First-principles data

a-Si₃N₄ with 4.3 NH₂/nm² and 4.3 NH/nm², reaction [C6H4S]H* + RuO4 → [C6H4S]ORuO2(OH)* at a full inhibitor layer of benzenethiol (bound by PhSH + NH2* → C6H5S* + NH3; 3.4 per nm²), less one molecule per cell,, 1.16 nm² of surface per supercell / optB88-vdW//r²SCAN+rVV10 (remark: not checked against measurements; from a constrained structure, not a true saddle; its edge-sharing tetrahedra may be unusually reactive; one patch of a glass that a learned potential made; the slab has a lower form; the true top may be higher) / E_TS relative to the separated reactants: 0.19 eV / E_a from the adsorbed state: 0.78 eV
bare Cu(111) surface, reaction MoCl5 → MoCl4* + Cl* at a full inhibitor layer of butanethiol (bound by BuSH → C4H9S* + ½ H2; 6.1 per nm²), less one molecule per cell,, 1.48 nm² of surface per supercell / optB88-vdW//r²SCAN+rVV10 (remark: not checked against measurements; includes a rearrangement of the surface; the inhibitors move aside, over an unknown barrier; the top may be a constrained point on the way into the layer) / E_TS relative to the separated reactants: -1.00 eV / transition-state destabilization by the inhibitor (positive if raised), inhibited minus uninhibited surface at their respective best sites: 1.45 eV
methyl-functionalized amorphous SiO₂ (model of SiOCH) with 2.8 Si-CH₃/nm² and 1.4 OH/nm², reaction C-H* + RuO4 → C-(RuO4·H)* at a full inhibitor layer of HCOOH (bound by HCOOH + OH* → CHO2* + H2O; 1.4 per nm²), 1.45 nm² of surface per supercell / optB88-vdW//r²SCAN+rVV10 (remark: not checked against measurements; one patch of a glass that a learned potential made; the slab may have a lower form) / E_TS relative to the separated reactants: 0.71 eV / E_a from the adsorbed state: 1.34 eV / transition-state destabilization by the inhibitor (positive if raised), inhibited minus uninhibited surface at their respective best sites: 0.03 eV / reaction energy from the separated reactants to the adsorbed products: -1.10 eV
bare TiN(100), reaction RuO4 → RuO3* + O* at a full inhibitor layer of benzotriazole (bound by benzotriazole → C6H4N3* + ½ H2; 5.0 per nm²), less one molecule per cell,, 1.78 nm² cell / rev-vdW-DF2//r²SCAN+rVV10 (remark: not checked against measurements; the top may be a constrained point on the way into the layer) / E_TS relative to the separated reactants: 0.49 eV / transition-state destabilization by the inhibitor (positive if raised), inhibited minus uninhibited surface at their respective best sites: 6.11 eV
bare Ru(0001), reaction TaCl5 → TaCl4* + Cl* at a full inhibitor layer of aniline (bound by aniline → C6H6N* + ½ H2; 1.9 per nm²), less one molecule per cell,, 1.57 nm² cell / r²SCAN+rVV10 (remark: not checked against measurements) / E_TS relative to the separated reactants: -3.85 eV / E_a from the adsorbed state: 0.36 eV / transition-state destabilization by the inhibitor (positive if raised), inhibited minus uninhibited surface at their respective best sites: 0.10 eV / reaction energy from the separated reactants to the adsorbed products: -4.76 eV
amorphous Al₂O₃ surface with an OH density of 7.2 nm⁻², reaction O-H* + Mo(NtBu)2(NMe2)2 → O-Mo(NtBu)2(NMe2)* + HNMe2 (Mo(NtBu)2(NMe2)2 = bis(tert-butylimido)bis(dimethylamido)molybdenum) at a full inhibitor layer of ethanol (bound by EtOH + OH* → C2H5O* + H2O; 5.4 per nm²), 1.11 nm² of surface per supercell / HSE06-D3(BJ)//r²SCAN+rVV10 (remark: not checked against measurements; a surface atom is drawn up, over an unknown barrier; an unconfirmed saddle; one patch of a glass that a learned potential made; the slab has a lower form) / E_TS relative to the separated reactants: 2.04 eV / transition-state destabilization by the inhibitor (positive if raised), inhibited minus uninhibited surface at their respective best sites: 3.25 eV
bare W(110) surface, reaction Si2Cl6 → Si(SiCl3)Cl2* + Cl* at a full inhibitor layer of (dimethylamino)trimethylsilane (bound by SiMe3(NMe2) → SiC5H14N* + ½ H2; 2.0 per nm²), less one molecule per cell,, 1.48 nm² of surface per supercell / optB88-vdW//r²SCAN+rVV10 (remark: not checked against measurements; an unconfirmed saddle; other bonds change too) / E_TS relative to the separated reactants: -3.81 eV / transition-state destabilization by the inhibitor (positive if raised), inhibited minus uninhibited surface at their respective best sites: -3.23 eV
amorphous HfO2 with 6.7 OH per nm², reaction O-[C5H13O2Si]* + Ru(EtCp)2 → O-Ru(EtCp)* + [C5H13O2Si]EtCp* (Ru(EtCp)2 = bis(ethylcyclopentadienyl)ruthenium) at a full inhibitor layer of trimethoxy(propyl)silane (bound by Si(nPr)(OMe)3 + H* → SiC5H13O2* + CH4O; 2.5 per nm²), less one molecule per cell,, 1.19 nm² cell / HSE06-D3(BJ)//r²SCAN+rVV10 (remark: not checked against measurements; from a constrained structure, not a true saddle; one patch of a glass that a learned potential made) / E_TS relative to the separated reactants: 5.01 eV / E_a from the adsorbed state: 6.13 eV
wurtzite-type CoO(0001) surface with a bridging OH coverage of 5.7 nm⁻² (model of the native oxide of Co), reaction C5H7O2* + H2O → Hacac + OH* at a full inhibitor layer of acetylacetone (enol) (bound by Hacac + OH* → C5H7O2* + H2O; 2.8 per nm²), 1.40 nm² of surface per supercell / optB88-vdW//r²SCAN+rVV10 (remark: r2SCAN+rVV10 missed its lab check on layers' densities and losses; a higher saddle may lie on the way; a lower path may exist; the saddle may be that of another motion; this method nearly closes the oxide's gap) / E_TS relative to the separated reactants: 0.50 eV
bare Mo(110), reaction C4H10O3P* + H2O → BuPO3H2 + OH* at a full inhibitor layer of butylphosphonic acid (bound by BuPO3H2 → PC4H10O3* + ½ H2; 5.9 per nm²), 1.54 nm² cell / optB88-vdW//r²SCAN+rVV10 (remark: r2SCAN+rVV10 missed its lab check on layers' densities and losses; a higher saddle may lie on the way) / E_TS relative to the separated reactants: 0.65 eV